First-principles data

Task: estimate the AM05 result for ordered Sn0.5Ge0.5PtO4 in Immm, #71 (remark: doubtful: the cell and its end members may not have kept one structure).
Answer: formation energy referenced to the Cmmm phases of SnPtO4 and GePtO4 13.84 meV atom⁻¹